Simulation summary

According to AM05, Sr4Ag3AuBi4 (No. 215) has a polycrystalline shear modulus in the Voigt-Reuss-Hill approximation of 20.62 GPa, a Young's modulus E in the Hill approximation of 53.51 GPa, a highest zone-center phonon frequency of the computed cell of 140.0 cm⁻¹, an energy relative to the composition-weighted average of SrAuBi and SrAgBi in their F-43m forms of 1.600 meV atom⁻¹, a Poisson's ratio from the Hill-averaged bulk and shear moduli of 0.297 and a longitudinal sound velocity vl (polycrystalline) of 3.011 km/s.